Computed values

When an unsupported 8-cation-layer Hf0.5Zr0.5O2 (011) slab cleaved from the monoclinic P21/c phase (Hf and Zr in alternate planes, with 3 × (O replaced by NH) on each face per 38 Å² cell) is calculated with r2SCAN+rVV10 (remark: not checked against measurements), the in-plane surface stress τ in the direction of the 5.11 Å cell vector (positive in tension) is -2.49 N/m, the transverse surface stress (90° to the 5.11 Å cell axis, tensile > 0) is 2.07 N/m and the absolute in-plane shear surface stress parallel to the 5.11 Å cell edge is 0.65 N/m.